r2SCAN+rVV10 with HSE06 band edges run on P63/mmc Lu(10-11) on C2/m GaTe(20-1) (remark: this method failed a lab check: a barrier's change between two metals on one substrate) finished: electron barrier = 1.16 eV, hole barrier = 0.49 eV
r2SCAN+rVV10 with HSE06 band edges run on Cr2AlC(0001)/La3TaO7(110) Schottky contact (remark: this method failed a lab check: a barrier's change between two metals on one substrate) finished: electron barrier = 2.10 eV, hole barrier = 2.82 eV
r2SCAN+rVV10 with HSE06 band edges run on PdCoO2(01-12)/monoclinic HfO2(11-1) Schottky contact (remark: this method failed a lab check: a barrier's change between two metals on one substrate) finished: electron barrier = 2.74 eV, hole barrier = 2.92 eV
r2SCAN with HSE06 band edges run on Zr5Si3 on Si(001), with segregated Li (remark: this method failed its lab check) finished: electron barrier = 0.23 eV, hole barrier = 0.89 eV